Computed values

With a learned potential, harmonic, on a structure that the potential relaxed and DFT didn't, we obtain for W3Se5S5 in No. 1 a lowest optical phonon at Γ (negative if imaginary) by a learned potential of 6 cm⁻¹, a highest phonon at Γ without the LO shift by a learned potential of 438 cm⁻¹, a lowest phonon among the waves that double the cell (negative if imaginary) by a learned potential of 4 cm⁻¹, a most imaginary phonon (negative, or 0 if there is none) by a learned potential of 0 cm⁻¹, a top of the phonon spectrum by a learned potential of 438 cm⁻¹ and a mean phonon frequency by a learned potential of 230 cm⁻¹.

With r2SCAN+rVV10, we obtain for IrTaO5 in No. 13 a largest atomic moment of 0.29 μB, a magnetisation of 0.00 T, a size of the spin polarisation at Fermi level of 0.00 % and a lead of parallel spins over the best other order of -18 meV per magnetic atom.

Calculations on YTa3N6 in No. 11 with r²SCAN yield a formation energy of -1.3 eV per atom.

With r²SCAN, we obtain for In3WO6 in No. 99 a density of 6.48 g/cm³, an energy above competing phases of 88 meV/atom, a cohesive energy of 5.00 eV/atom and a states at Fermi level of 0.17 per eV per atom.

Calculations on AlCrO4F in No. 36 with r2SCAN+rVV10 yield a density of 2.92 g/cm³, an energy above competing phases of -24 meV/atom and a cohesive energy of 5.37 eV/atom.

Calculations on Al2ZrO5 in No. 63 with HSE yield a calculated band gap of 3.5 eV.

Calculations on WO2I2 in C2/c with r2SCAN+D4 yield a shear modulus of 23 GPa and a Young's modulus of 59 GPa.

With r2SCAN+U, we obtain for NaMo2O4 in C2/c a density of 5.02 g/cm³ and an energy above competing phases of 44 meV/atom.

With r²SCAN, we obtain for MgCoGe in No. 129 a volume of 15 Å³ per atom.

With r²SCAN, we obtain for Hf5NbC6 in No. 12 a shear modulus of 205 GPa and a Young's modulus of 487 GPa.

With r2SCAN+rVV10, we obtain for CuTaWO7 in No. 9 a net magnetic moment of 0.0 μB per atom.

With r²SCAN, we obtain for CuRuO3 in Cmmm a density of 6.49 g/cm³, an energy above competing phases of 99 meV/atom, a cohesive energy of 4.67 eV/atom and a states at Fermi level of 0.26 per eV per atom.

With r2SCAN+rVV10, we obtain for MgMnTa2Se6 in P1 a density of 6.64 g/cm³, an energy above competing phases of 60 meV/atom, a cohesive energy of 4.80 eV/atom and a states at Fermi level of 0.35 per eV per atom.

Calculations on a (110) slab of K12Ga5Ge7H41 in No. 6 with r²SCAN yield a surface energy of 0.2 J/m².

With r2SCAN+rVV10, we obtain for Zr2SnO5 in No. 14 a density of 6.05 g/cm³, an energy above competing phases of 19 meV/atom and a cohesive energy of 6.91 eV/atom.

With r2SCAN+rVV10, we obtain for MnNb4Te4 in Ibam a largest atomic moment of 1.99 μB, a magnetisation of 0.00 T, a size of the spin polarisation at Fermi level of 0.00 % and a lead of parallel spins over the best other order of -18 meV per magnetic atom.

With r2SCAN+U+rVV10, we obtain for MnFe4In5O15 in No. 63 a volume of 12 Å³ per atom.

With r²SCAN, we obtain for NaYV2O6 in No. 26 a density of 4.88 g/cm³, an energy above competing phases of 19 meV/atom, a cohesive energy of 6.08 eV/atom and a states at Fermi level of 0.16 per eV per atom.

Calculations on Ti2SiN4 in No. 14 with r²SCAN yield a net magnetic moment of 0.0 μB per atom.

Calculations on LiB2H7 in No. 5 with r²SCAN yield a shear modulus of 5 GPa and a Young's modulus of 12 GPa.

With HSE, we obtain for MnPdCl6 in No. 148 a calculated band gap of 1.9 eV.

With r²SCAN, we obtain for CrV2O7 in No. 119 a density of 3.99 g/cm³, an energy above competing phases of 153 meV/atom, a cohesive energy of 5.51 eV/atom and a states at Fermi level of 0.10 per eV per atom.

With r²SCAN, we obtain for Lu2RuO5 in No. 8 (remark: the magnetic order is undecided) a largest atomic moment of 1.18 μB, a magnetisation of 0.01 T and a size of the spin polarisation at Fermi level of 8 %.

With r2SCAN+U, we obtain for ScCrF5 in No. 2 a volume of 15 Å³ per atom.